According to HSEsol, Al2NP (P3m1) (at 10 GPa) has a calculated smallest direct gap of 0.216 eV.

According to revPBE, rhombohedral AsNiO3 (#167) (remark: not the ground state) has a magnetic moment of 0.24 μB per atom.

At the PBEsol level, monoclinic ordered MgGa0.5Al1.5O4 (#8) (+0.75% strain applied along the [010] axis) shows an electron effective mass of 0.33 electron masses.

At the r2SCAN level, orthorhombic TiVSi2 (#47) shows a lattice constant a of 3.443 Å, a lattice constant b of 3.758 Å, a lattice constant c of 4.192 Å, a density of 4.745 g/cm³, a mean distance to the nearest neighbour of 2.548 Å and a shortest distance from V to its first shell of neighbours of 2.548 Å.